Cl6 Cr1 Rb1 Tl2 in #14 / r²SCAN+U+rVV10 / Cr-site μ_spin magnitude (incl. SOC) 2.74 μ_B / net μ_spin (SOC) 3.00 μB per formula unit
La2 Li1 Pu1 S5 in #36 / r²SCAN / Pu-site μ_spin magnitude (incl. SOC) 4.42 μ_B
F8 Na2 Np1 Sr1 in #119 / r²SCAN+U / Np-site μ_spin magnitude (incl. SOC) 2.53 μ_B / net μ_spin (SOC) 2.88 μB per formula unit
F6 K1 Mo1 Tl2 in #225 / r²SCAN+U / Mo-site μ_spin magnitude (incl. SOC) 1.73 μ_B / net μ_spin (SOC) 3.00 μB per formula unit
Bi1 Gd1 Te3 in #160 / r²SCAN+rVV10 / Gd-site μ_spin magnitude (incl. SOC) 7.01 μ_B
Ce2 Pu1 Rb3 S6 in #12 / r²SCAN+rVV10 / Ce-site μ_spin magnitude (incl. SOC) 0.99 μ_B / Pu-site μ_spin magnitude (incl. SOC) 4.57 μ_B / net μ_spin (SOC) 6.84 μB per formula unit
Ge4 Hf2 Mn3 in #69 / r²SCAN / Hf-site μ_spin magnitude (incl. SOC) 0.24 μ_B / net μ_spin (SOC) 5.94 μB per formula unit
Ac1 Ir1 O6 Sc1 in #149 / r²SCAN / Ir-site μ_spin magnitude (incl. SOC) 1.11 μ_B / O-site μ_spin magnitude (incl. SOC) 0.16 μ_B
U2Np3NbN6 in C2/m / r²SCAN / U-site μ_spin magnitude (incl. SOC) 0.32 μ_B / Np-site μ_spin magnitude (incl. SOC) 2.68 μ_B / Nb-site μ_spin magnitude (incl. SOC) 0.17 μ_B / net μ_spin (SOC) 10.16 μB per formula unit
Ni1 O4 Sn1 Zn1 in #74 / r²SCAN+U / Ni-site μ_spin magnitude (incl. SOC) 1.69 μ_B
O6 Os1 Ru1 Sr1 in #149 / r²SCAN / Ru-site μ_spin magnitude (incl. SOC) 1.29 μ_B / Os-site μ_spin magnitude (incl. SOC) 1.06 μ_B / net μ_spin (SOC) 0.08 μB per formula unit
Cs1 Ir1 K2 O4 in #139 / r²SCAN / Ir-site μ_spin magnitude (incl. SOC) 0.62 μ_B / O-site μ_spin magnitude (incl. SOC) 0.20 μ_B
UAsS in P4/nmm / r²SCAN / U-site μ_spin magnitude (incl. SOC) 2.22 μ_B / net μ_spin (SOC) 2.51 μB per formula unit
Cr1 Sb2 Sc6 in #189 / r²SCAN / Cr-site μ_spin magnitude (incl. SOC) 3.10 μ_B / net μ_spin (SOC) 0.87 μB per formula unit
Li4 S4 U1 in #12 / r²SCAN / U-site μ_spin magnitude (incl. SOC) 1.76 μ_B
Ga1 I4 Ti1 in #12 / r²SCAN+U+rVV10 / Ti-site μ_spin magnitude (incl. SOC) 1.05 μ_B
Sr2RhPtN in P4/mmm / r²SCAN / Rh-site μ_spin magnitude (incl. SOC) 0.17 μ_B
Co5NiPt4 in Pmmm / r²SCAN / Co-site μ_spin magnitude (incl. SOC) 2.14 μ_B / Ni-site μ_spin magnitude (incl. SOC) 0.85 μ_B / Pt-site μ_spin magnitude (incl. SOC) 0.39 μ_B / net μ_spin (SOC) 12.33 μB per formula unit
Cs2 Ni1 O12 Pu3 in #2 / r²SCAN+U / Ni-site μ_spin magnitude (incl. SOC) 1.64 μ_B / net μ_spin (SOC) 5.81 μB per formula unit
Y3CmV4O16 in #21 / r²SCAN / magnitude of the Cm spin magnetic moment with spin-orbit coupling 6.23 μ_B / net μ_spin (SOC) 6.83 μB per formula unit
CeCm3N4 in #65 / r²SCAN / Ce-site μ_spin magnitude (incl. SOC) 0.43 μ_B / magnitude of the Cm spin magnetic moment with spin-orbit coupling 6.29 μ_B
UZrS4 in C2/m / r²SCAN+rVV10 / U-site μ_spin magnitude (incl. SOC) 1.72 μ_B / net μ_spin (SOC) 1.90 μB per formula unit
Cu1 F6 Hg1 Rb1 in #74 / r²SCAN / Cu-site μ_spin magnitude (incl. SOC) 1.16 μ_B
Cr1 Hf2 Rh1 in #123 / r²SCAN / Hf-site μ_spin magnitude (incl. SOC) 0.17 μ_B / Cr-site μ_spin magnitude (incl. SOC) 1.69 μ_B / net μ_spin (SOC) 1.07 μB per formula unit